r²SCAN gives MgNiRh2 [P4/mmm] a density of states at the Fermi level of 0.57 per eV per atom.
r²SCAN gives TaFe5 [Cmmm] a density of states at the Fermi level of 0.50 per eV per atom.